Ar at the coincidence interface of Cu(111) with N-terminated TiN(111), one solute atom per 0.66 nm², matched at 4:3 surface cells, rotated by 30°, TiN strained by -2.4% and -2.4%
functional: RPBE
remark: the same calculation in r2SCAN missed its lab check; an idealized interface, with no sites tried inside the TiN
effect of solute on work of separation, per solute atom, Rice-Wang (positive = cohesion-enhancing, negative = embrittling), Cu-side fracture surface carrying the solute: -4.87 eV

beta-Si<sub>3</sub>N<sub>4</sub> (0001) (clean surface), C atom (bonded to 3 H and N; C-N 1.49 Å; one of 7 alike) of intact adsorbed Sn(NMe2)4, at a coverage of 0.67/nm²
functional: HSE06 ΔSCF on r2SCAN+rVV10 geometries
remark: its lab check passed, but had no case like this; the surface is metastable, as it has a lower form
C 1s core-level binding energy (CLBE, from the surface's pre-adsorption vacuum level, aligned to one measured peak): 291.55 eV

aqueous conversion of [Cu(C5H7O2)2(H2O)2] (octahedral, doublet, ligand bound by 4 carbonyl O) to [Cu(C5H7O2)2(H2O)] (square pyramidal, doublet, ligand bound by 4 carbonyl O), balanced by liquid water; ligand, in any protonation state: acetylacetonate
functional: r2SCAN-D4/SMD//B3LYP-D4 with no outer waters
remark: not checked against measurements
standard Gibbs energy change (ΔG°, 25 °C): -7.7 kJ/mol

beta-Ga2O3 (C2/m), Pd on Ga's site, on the Ga site with 6 O neighbours at a mean 2.00 Å, net spin 1 μB at charge 0 and 2 μB at charge -1
functional: HSE06
remark: the host also self-traps holes; such barriers missed their lab check, and real ones can be far lower
Marcus barrier for valence-band hole capture by the -1 charge state: 0.70 eV

reaction Cu(P(CH3)3)(Cp)* → Cu(cyclo[CCHCHCHCH])(P(CH3)3)* + H* on Al-terminated θ-CuAl2(001) precovered with 6.0 C2H5 per nm², 1.83 nm² surface supercell
functional: r2SCAN+rVV10//rev-vdW-DF2
remark: the same calculation in rev-vdW-DF2 missed its lab check on clean surfaces' barriers; the barrier may be too high, as the path starts above the reactants' lowest state; the surface itself rearranges; the layer rearranges into a higher form than its reference, and a lower one may exist; the search may have missed a lower arrangement of the layer; it binds differently on the clean surface
change in transition-state energy from the clean surface, with both energies relative to the gas: 2.89 eV

gas-phase conversion of TiCl<sub>3</sub>I to TiCl<sub>2</sub>I<sub>2</sub> via protonolysis by HI with release of HCl
functional: PW6B95-D3(BJ)//ωB97X-D3(BJ)
remark: the same calculation in ωB97M-V missed its lab check on activation energies
ΔH‡(298 K) relative to separated reactants on the singlet surface: 56.5 kJ/mol

α-AlF3(11-20), reaction Al* + 3 F* + 2 Ga(NMe2)3(g) → Al vacancy + AlF(NMe2)2(g) + 2 GaF(NMe2)2(g) at a top Al atom (originally bonded to 5 F), 1.39 nm² cell
functional: ωB97M-V//r2SCAN+rVV10
remark: r2SCAN+rVV10 missed its lab check on which materials etch
overall reaction energy, normalised to the number of atoms removed: 4.61 eV

amorphous solid Ru<sub>36</sub>Si<sub>54</sub>O<sub>10</sub>, melt-quenched, frozen ions
functional: PBEsol + Kubo-Greenwood
remark: the same calculation in r2SCAN missed its lab check on glasses; the true value may be far higher, owing to localization; glasses richer in Si come out far too low; its elements have begun to separate, so it may depend on the cell's size; a learned potential made the glass
ρ<sub>res</sub>: 574 μΩ·cm

gas-phase conversion of Ru(trimethylenemethane)(CO)<sub>2</sub> to RuH(SiH<sub>3</sub>)(trimethylenemethane)(CO)<sub>2</sub> by oxidative addition of SiH<sub>4</sub>, tmm: trimethylenemethane
functional: PBE0-D3(BJ)//ωB97X-D3(BJ)
remark: the same calculation in ωB97M-V missed its lab check on transition metals' reaction enthalpies; a species has a lower, rearranged form; the bond is only partly broken in the product
reaction enthalpy ΔH<sub>r</sub> (298 K): -116.2 kJ/mol

gaseous S(NMe2)2, name: bis(dimethylamido)sulfur
functional: binary-encounter-Bethe (BEB) theory on G0W0 levels//ωB97X-D3(BJ)
remark: this method missed its lab check
maximum total EI cross section: 21.1 Å²

hafnon (HfSiO<sub>4</sub>), complex of F replacing O and F replacing O, charge +1, spin 1/2, about C2 symmetry, nucleus: Si with 2 O at 1.63 Å and 2 F at 1.79 Å, with the most spin
functional: DD-PBE0 on HSE06 geometries
remark: this charge is never the stable one; the isotropic part lacks core polarization
Fermi-contact hyperfine coupling a for silicon-29: -1385 MHz
²⁹Si dipolar hyperfine coupling T (A∥ = a<sub>iso</sub> + 2T): -53.0 MHz

alpha-quartz SiO2 (P3221), Al on Si's site next to Sn on Si's site, net spin 0 μB at charge -1 and 1 μB at charge -2
functional: DD-r2SCAN
remark: the same atoms are lower as another defect; the pair isn't bound at some charges; such barriers missed their lab check, and real ones can be far lower
classical thermal barrier for electron capture from the 1D configuration-coordinate model, starting charge state -1: 0.06 eV
Marcus barrier for electron capture in charge state -1: 0.04 eV